GGA-PBEsol run on Hf4IrPd (P4/mcc, No. 124), gold replacing palladium, 1 of 4 replaced finished: average DOS within approximately ±0.4 eV of the Fermi level = 1.105 states/eV per atom
r²SCAN+D3(BJ) run on L21 ScAu2Al, (110) face, 6.9 Å thick (remark: doubtful) finished: average DOS within approximately ±0.2 eV of the Fermi level = 0.486 states/eV per atom
OFR2 run on Y2SiSe (R-3m, No. 166) (remark: doubtful: it includes the strain energy of another functional's geometry) finished: formation energy from the elements = -1.44 eV atom⁻¹
WC run on La2ZnPtO6 (R-3, No. 148), (11-20) face, 11.4 Å thick finished: EA = 4.56 eV
PBEsol+SOC run on CeTeCl (P4/nmm) finished: average DOS within approximately ±0.2 eV of the Fermi level = 2.824 states/eV per atom
HSE run on TaRhP (Pnma, No. 62), (010) face, 5.6 Å thick finished: average DOS within approximately ±0.2 eV of the Fermi level = 0.515 states/eV per atom
GGA-PBEsol run on ordered Ga0.125Al0.875P (P3m1, No. 156), neutral phosphorus vacancy (site 2 of 8), 48-atom simulation cell (remark: doubtful: the moment doesn't fit the electron count, so bands are partly filled on this k-mesh) finished: net spin magnetic moment per cell = 0.875 μ_B, largest atomic spin magnetic moment = 0.058 μ_B
r²SCAN run on B2 PdAl (Pm-3m, No. 221), titanium replacing aluminum, 1 of 16 replaced finished: average DOS within approximately ±0.4 eV of the Fermi level = 0.394 states/eV per atom